Simulation summary

## cubic yttrium ruthenate in Fd-3m, #227
DFT (r2SCAN) results
yttrium electric field gradient (V_zz): -12.0 ×10²¹ V/m²
quadrupole asymmetry parameter for yttrium: 0.07
ruthenium electric field gradient (V_zz): -15.7 ×10²¹ V/m²
quadrupole asymmetry parameter for ruthenium: 0.04
unsigned quadrupole coupling constant (QCC) of Ru: 175 MHz
highest pure quadrupole resonance frequency of ruthenium: 52.5 MHz

## BaPuO2(TeO3)2 in C2/m
r2SCAN+rVV10 shifted to the HSE06 gap results
n_∞: 2.01
optical dielectric constant: 4.03
index of refraction at 589 nm: 2.07
Δn (long-wavelength limit): 0.183
optical birefringence at 589 nm: 0.181
Abbe coefficient: 18

## Li5NiF8 in Cmmm
r2SCAN+U results
local magnetic moment on Ni: 0.91 μB

## orthorhombic GdYAg2Se4 in Cmm2, #35
DFT (r2SCAN) results
yttrium electric field gradient (V_zz): -0.57 ×10²¹ V/m²
quadrupole asymmetry parameter for yttrium: 0.88

## tetragonal Ba5Tm8Zn4O21 in I4/m, #87
r2SCAN shifted to the HSE06 gap results
real part of the refractive index at 589 nm with the electric field perpendicular to c: 2.01
index of refraction along c at a wavelength of 589 nm: 2.00

## monoclinic C3H10HgI3N in P2_1/c, #14
r2SCAN+rVV10 results
ΔE_f: -0.27 eV per atom

## CaMgGa3 in Cmcm
DFT (r2SCAN) results
ΔE_f: -0.41 eV per atom

## orthorhombic ZrPdAl in Pnma, #62
DFT (r2SCAN) results
Zr 4d PDOS per atom integrated over occupied states: 3.0
E_F-referenced center of mass of the occupied Zr 4d partial DOS: -1.81 eV
Pd 4d PDOS per atom integrated over occupied states: 9.2
E_F-referenced center of mass of the occupied Pd 4d partial DOS: -3.83 eV
Al 3p PDOS per atom integrated over occupied states: 2.3
E_F-referenced center of mass of the occupied Al 3p partial DOS: -2.57 eV